DFT results

optB86b-vdW gives C36 TaCo2 (space group P63/mmc) an electronic density of states near the Fermi level (within about 0.4 eV) of 1.381 states/eV per atom and a maximum atom-resolved spin moment of 0.004 μB.

LDA predicts that orthorhombic HfNbTi2O8 (space group Cmm2) (at 10 GPa) has a theoretical energy gap of 0.00 eV.

PBEsol predicts that cubic Fe3C4 (space group Fd-3m) (cell parameters taken from Fe3O4) has an electronic density of states near the Fermi level (within about 0.4 eV) of 0.838 states/eV per atom, a spin polarization near the Fermi level of 12.32 % and a maximum atom-resolved spin moment of 1.611 μB.

PBE gives HfGeSi2O8 (space group P3m1) (at 1.5 GPa) a conduction-band effective mass of 0.64 m_e.

r²SCAN+D3(BJ)-ATM gives orthorhombic CuAlTe2 (space group Amm2) a formation enthalpy of -0.12 eV/atom.

PBEsol gives tetragonal Pb3Hf2O7 (space group I4/mmm) a conduction-band effective mass of 0.39 m_e.

WC predicts that rhombohedral SrCu2Ga (space group R-3m) has an electronic density of states near the Fermi level (within about 0.2 eV) of 0.480 states/eV per atom and a mean carrier speed at the Fermi energy of 6.306 10⁵ m/s.

HSEsol gives cubic KBiTi2O6 (space group Fm-3m) a theoretical Eg^dir of 2.861 eV. As measured, K0.5Bi0.5TiO3 (alloy, P4mm) has an optical gap of 3.01 eV (ceramic, direct-gap Tauc plot, UV-visible Tauc plot).

PBEsol gives Co4HfZrSi4 (space group C2/m) (-2.4% biaxial strain in the (001) plane) a longest Hf–X distance (X = first-shell neighbor) of 3.072 Å and a perpendicular strain ε⊥ along the (001) normal of 2.004 %.

r²SCAN+D3(BJ) predicts that trigonal SnSiS4 (space group P3m1) has a conduction-band effective mass of 0.45 m_e.

LDA gives orthorhombic Sn2SSe (space group Pmn21) (biaxially strained by +1% in the (010) plane) a cell volume per atom of 24.7 Å^3/atom.

PBE predicts that orthorhombic In3As2Sb (space group Imm2) has a longest Sb–X distance (X = first-shell neighbor) of 2.862 Å.